Computed values

An O atom (bonded to 3 Al at 1.78 to 1.84 Å; 4.6 Å from the defect's centre; 3.6 Å into the amorphous Al2O3 from the interface) at an O vacancy (charge +2; 5.4 Å into the amorphous Al2O3 from the interface) in a stack of amorphous Al2O3 on β-Ga2O3(-201) was studied in PBEsol ΔSCF on HSE06 geometries (remark: atoms' shifts narrowly missed their lab check; one small model of the interface; the glass has partly ordered; includes a wider rearrangement of the stack; atoms move off their sites; includes this model's interface dipole), where its core-level O 1s binding-energy shift (relative to the mean line inside the β-Ga2O3 without the defect) equals 1.20 eV, its initial-state part of the O 1s shift (relative to the mean line inside the β-Ga2O3 without the defect) equals 0.17 eV and its final-state (screening) part of the O 1s shift (relative to the mean line inside the β-Ga2O3 without the defect) equals 1.03 eV.

An O atom (bonded to 3 Al at 1.78 to 1.84 Å; 5.9 Å into the amorphous Al2O3 from the interface at the Si face (0001) of 4H-SiC) in a stack of Al2O3 on 4H-SiC(0001) was studied in HSE06 ΔSCF (remark: atoms' shifts narrowly missed their lab check; one small model of the interface), where its O 1s binding energy shift relative to the average inside the amorphous Al2O3 equals -0.16 eV.

Within HSE06 ΔSCF on r²SCAN geometries, an Al–F defect pair (Al_Ga–F_O) in GaInO4Zn (space group P2/m) (Ga and Zn ordered in rows, charge +1, on the O site with 1 Ga at 1.94 Å and 3 In at 2.21 to 2.23 Å, atom: O with 1 Al at 1.79 Å, 1 Ga at 1.91 Å and 1 Zn at 2.01 Å, 1.8 Å from the defect) (remark: such values missed their lab check) is found to have an O 1s binding energy shift with respect to the corresponding site in the pristine bulk of 0.35 eV and an O 1s BE shift referenced to the mean over O sites in the pristine host of 0.62 eV.

Within PBEsol ΔSCF on r²SCAN+rVV10 geometries, an O atom (in Cl3HHfLaO2; bonded to Hf and La) of the adsorbed product of the step La-O-H* + HfCl4 → La-O-HfCl3* + HCl (earlier: LaCp3 binds at O-H and loses Cp as CpH, then H2O replaces the grafted group's Cp with OH, releasing CpH (twice)) on hydroxylated α-cristobalite SiO2(101) (single silanols, 4.9 OH/nm²) (areal coverage of 0.61 per square nanometer) (remark: not checked against measurements; the product may have lower forms) is found to have an O 1s BE shift from O with 2 bonded H neighbors in H2O vapor of -4.35 eV.

Within HSE06 ΔSCF on r²SCAN geometries, an O atom (of a hydroxyl; neighbours Ga at 1.83 Å (which has 4 O), Zn at 2.03 Å (4 O); H at 0.997 Å; 1.0 Å from the defect) at interstitial H (charge -1; as a hydroxyl; nearest metals Zn at 2.3 Å, Ga at 2.3 Å, Ga at 2.5 Å, Ga at 3.2 Å and Zn at 3.3 Å) in Ga-Zn-O in the amorphous phase (Ga:Zn at. ratio 1:1) (remark: a learned potential made the glass; it may ionize in a larger cell; metals trap two of the electrons, and in HSE06 such forms are almost never as stable as charge +1; includes a lasting rearrangement of the glass; without the cell's charged background, about 0.2 eV higher per unit of positive charge) is found to have an O 1s chemical shift in binding energy, referenced to the average of all O sites in the defect-free film of 0.62 eV.

An O atom (bonded to 3 Hf at 2.00 to 2.08 Å; 3.1 Å from the defect's centre; 4.4 Å into the monoclinic HfO2(010) from the electrode's outer plane) at interstitial O (1.7 Å into the monoclinic HfO2(010) from the electrode's outer plane) in a stack of O-enriched TiN(001)/monoclinic HfO2(010)/TiN(001) heterostructure (O excess of 3.7 nm⁻²) was studied in PBEsol ΔSCF on r²SCAN geometries (remark: atoms' shifts narrowly missed their lab check; one small model of the interface; includes a wider rearrangement of the stack), where its change in the same atom's O 1s binding energy on introducing the defect equals 0.28 eV, its O 1s core-level shift in the initial-state approximation, with respect to the same atom in the absence of the defect equals 0.18 eV and its final-state contribution to the O 1s core-level shift relative to the same atom without the defect equals 0.10 eV.

Within r²SCAN ΔSCF, a Ti-for-La substitution (Ti_La) in hexagonal La2O3 (charge +1, atom: O with 1 Ti at 1.83 Å and 3 La at 2.43 Å, 1.8 Å from the defect) (remark: such values missed their lab check) is found to have an O 1s binding energy shift with respect to the corresponding site in the pristine bulk of 1.33 eV, an O 1s BE shift referenced to the mean over O sites in the pristine host of 1.46 eV, an initial-state term of ΔEB(O 1s) (defective minus perfect crystal, same site) of 1.23 eV and a final-state contribution to the O 1s core-level shift relative to the same site in the perfect crystal of 0.10 eV.

Within r²SCAN ΔSCF on HSE06 geometries, an O atom (bonded to 1 Si at 1.62 Å and 3 Hf at 2.19 to 2.79 Å; 1.9 Å into the amorphous HfO2 from the SiO2/HfO2 interface nearest the channel's upper face) in a stack of HfO2/SiO2 on Si(001) (model 2) (remark: atoms' shifts narrowly missed their lab check; one small model of the interface; a final state kept from drawing electrons into an empty level; includes this model's interface dipole) is found to have a ΔEB(O 1s) relative to the average inside the amorphous SiO2 on the upper channel face of -0.73 eV.

Within r²SCAN ΔSCF on r²SCAN+rVV10 geometries, an O atom (in CHO2; bonded to C, and to Al and Ru of the surface) of reacted HCOOH (split into CHO2 (on Al and Ru) and H (on Ru)) on bare RuAl(110) (coverage 1.00 per nm²) (remark: not checked against measurements; other products may be lower) is found to have an O 1s CLS vs. C-bonded O in gas-phase HCOOH (WF of the adsorbate-free surface added) of -2.83 eV, an initial-state contribution to the O 1s core-level shift relative to O bonded to C in gas-phase HCOOH, with the work function of the adsorbate-free surface added of 1.31 eV and a final-state contribution to the O 1s core-level shift relative to O bonded to C in gas-phase HCOOH, with the work function of the adsorbate-free surface added of -4.14 eV.

An Al–vacancy defect pair (Al_Zr–V_O) in monoclinic O2Zr (charge -1, on the O site with 4 Zr at 2.15 to 2.27 Å, atom: O with 1 Al at 1.99 Å and 3 Zr at 2.16 to 2.56 Å, 2.0 Å from the defect) was studied in PBEsol ΔSCF on r²SCAN geometries (remark: such values missed their lab check), where its O 1s binding energy shift with respect to the corresponding site in the pristine bulk equals -0.52 eV and its O 1s BE shift referenced to the mean over O sites in the pristine host equals -0.30 eV.

Within LAK ΔSCF on r²SCAN geometries, an O atom (neighbours Ga at 1.88 Å (which has 4 O), In at 2.06 Å (5 O), In at 2.19 Å (6 O)) in amorphous In-Ga-Zn oxide (In:Ga:Zn = 1:1:2) (defect-free, quenched sample 2) (remark: not checked against measurements; a learned potential made the glass) is found to have an O 1s chemical shift in binding energy, referenced to the average of all O sites in the defect-free film of 0.16 eV.

A vacancy on the O sublattice (V_O) in rutile O2Ti (charge +2, atom: O with 3 Ti at 1.78 to 1.98 Å, 4.0 Å from the defect) was studied in HSE06 ΔSCF on r²SCAN geometries (remark: such values missed their lab check), where its O 1s BE shift vs. pristine crystal equals 0.66 eV.

Within r²SCAN ΔSCF, an O atom (neighbours Zn at 1.88 Å (which has 3 O), In at 2.16 Å (5 O), In at 2.23 Å (6 O), In at 2.51 Å (6 O); 2.62 Å from the defect) at an O vacancy (charge +2; the missing O was bonded to 2 In and 2 Zn; nearest metals In at 2.2 Å, Zn at 2.3 Å, Zn at 2.4 Å, In at 2.6 Å and Zn at 3.4 Å) in In-Zn-O in the amorphous phase (In:Zn at. ratio 1:2) (remark: not checked against measurements; a learned potential made the glass; includes a lasting rearrangement of the glass; without the cell's charged background, about 0.2 eV higher per unit of positive charge) is found to have an O 1s chemical shift in binding energy, referenced to the average of all O sites in the defect-free film of 0.34 eV.

An O atom (neighbours Zn at 1.98 Å (which has 4 O), Zn at 1.99 Å (5 O), In at 2.12 Å (6 O), In at 2.26 Å (5 O)) in amorphous indium gallium zinc oxide with an atomic ratio of In:Ga:Zn = 3:1:2 (melt-quench model no. 6, without defects) was studied in LAK ΔSCF on r²SCAN geometries (remark: not checked against measurements; a learned potential made the glass), where its O 1s chemical shift in binding energy, referenced to the average of all O sites in the defect-free film equals 0.00 eV.

Within r²SCAN ΔSCF, a Ta–Zn defect pair (Ta_Sn–Zn_Sn) in rutile O2Sn (charge -1, atom: O with 1 Ta at 1.88 Å, 1 Sn at 2.04 Å and 1 Zn at 2.30 Å, 1.9 Å from the defect) (remark: such values missed their lab check) is found to have an O 1s BE shift vs. pristine crystal of -0.54 eV, an initial-state contribution to the O 1s core-level shift relative to the perfect crystal of -0.39 eV and a core-hole screening component of the oxygen 1s XPS chemical shift vs. the defect-free crystal of -0.15 eV.

Within HSE06 ΔSCF, an O atom (bonded to 2 Si at 1.59 to 1.63 Å with an angle of 154°; 2.6 Å from the defect's centre; 0.4 Å into the amorphous Si4O5N2 from the interface) at interstitial H (charge +1; 1.0 Å into the Si from the interface) in a stack of Si4O5N2 layer on the (001) surface of silicon (remark: atoms' shifts narrowly missed their lab check; one small model of the interface) is found to have an O 1s core-level shift with respect to the mean binding energy in the interior of a-Si4O5N2 without the defect of 0.18 eV.

Within PBEsol ΔSCF on HSE06 geometries, an O atom (bonded to 3 Al at 1.83 to 1.90 Å; 2.6 Å from the defect's centre; 4.1 Å into the amorphous Al2O3 from the interface) at an O vacancy (charge 0; 5.8 Å into the amorphous Al2O3 from the interface) in a stack of Al2O3 on cation-terminated In0.5Ga0.5As(001) (remark: atoms' shifts narrowly missed their lab check; one small model of the interface; the alloy is an ordered stand-in) is found to have a change in the same atom's O 1s binding energy on introducing the defect of 0.00 eV, an O 1s core-level shift in the initial-state approximation, with respect to the same atom in the absence of the defect of 0.10 eV and a final-state contribution to the O 1s core-level shift relative to the same atom without the defect of -0.10 eV.

An O atom (bonded to 1 H at 0.97 Å and 2 Si at 1.74 to 1.75 Å; bonded to the added H; 6.3 Å into the amorphous SiO2 from the interface) at interstitial H (charge +1; 6.7 Å into the amorphous SiO2 from the interface) in a stack of (001)-oriented monoclinic HfO2 on amorphous SiO2 was studied in r²SCAN ΔSCF on HSE06 geometries (remark: atoms' shifts narrowly missed their lab check; one small model of the interface; includes this model's interface dipole), where its O 1s XPS chemical shift from the mean line inside the monoclinic HfO2 layer of the defect-free stack equals 5.91 eV.

Within r²SCAN ΔSCF on HSE06 geometries, an O atom (bonded to 2 Si at 1.63 to 1.64 Å with an angle of 146°; 2.6 Å from the defect's centre; 4.5 Å into the amorphous SiO2 from the interface) at an O vacancy (charge 0; 3.0 Å into the amorphous SiO2 from the interface) in a stack of SiO2 on (001)-oriented Si0.75Ge0.25 strained to match the silicon lattice (remark: atoms' shifts narrowly missed their lab check; one small model of the interface; the alloy is an ordered stand-in) is found to have a change in the same atom's O 1s binding energy on introducing the defect of -0.29 eV.

Within HSE06 ΔSCF on r²SCAN geometries, an O atom (neighbours Ga at 1.84 Å (which has 4 O), Ga at 1.92 Å (4 O), Zn at 2.03 Å (4 O); 2.14 Å from the defect) at an O vacancy (charge 0; the missing O was bonded to 1 In, 2 Ga and 1 Zn; nearest metals Ga at 1.6 Å, In at 1.7 Å, Ga at 2.1 Å, Zn at 2.5 Å and Zn at 3.6 Å) in amorphous indium gallium zinc oxide with an atomic ratio of In:Ga:Zn = 1:2:1 (remark: not checked against measurements; a learned potential made the glass) is found to have an O 1s chemical shift in binding energy, referenced to the average of all O sites in the defect-free film of -0.26 eV.

Within r²SCAN ΔSCF on HSE06 geometries, an O atom (bonded to 2 Si at 1.62 to 1.63 Å with an angle of 137°; 5.7 Å into the amorphous SiO2 from the interface) in a stack of SiO2 on relaxed Si0.5Ge0.5(001) (remark: atoms' shifts narrowly missed their lab check; one small model of the interface; the alloy is an ordered stand-in) is found to have an O 1s binding energy shift relative to the average inside the amorphous SiO2 of -0.01 eV.

Within RPBE ΔSCF on r²SCAN+rVV10 geometries, an O atom (bonded to H and C, and to Cu of the surface) of intact adsorbed iPrOH on bare Cu(111) surface (areal coverage of 1.14 per square nanometer) (remark: not checked against measurements) is found to have a core-level O 1s binding-energy shift (relative to O bonded to H and C in gaseous iPrOH, after adding the adsorbate-free surface's work function) of -1.15 eV.

Within LAK ΔSCF on r²SCAN geometries, an O atom (neighbours In at 2.11 Å (which has 5 O), In at 2.17 Å (5 O), In at 2.20 Å (5 O); 2.7 Å from the defect) at interstitial H (charge -1; as H on metal; nearest metals Zn at 1.7 Å, In at 2.0 Å, In at 2.8 Å, In at 3.0 Å and Zn at 3.1 Å) in amorphous In-Ga-Zn oxide (In:Ga:Zn = 5:1:6) (remark: not checked against measurements; a learned potential made the glass; usually not the lowest form at this charge; without the cell's charged background, about 0.2 eV higher per unit of positive charge) is found to have an O 1s chemical shift in binding energy, referenced to the average of all O sites in the defect-free film of -0.79 eV.

A Mg–H defect pair (Mg_Hf–H_i) in monoclinic HfO2 (charge -1, atom: O with 1 H at 0.99 Å, 2 Hf at 2.13 to 2.23 Å and 1 Mg at 2.25 Å, 1.0 Å from the defect) was studied in PBEsol ΔSCF on r²SCAN geometries (remark: such values missed their lab check), where its O 1s binding energy shift with respect to the corresponding site in the pristine bulk equals 1.16 eV and its O 1s BE shift referenced to the mean over O sites in the pristine host equals 0.93 eV.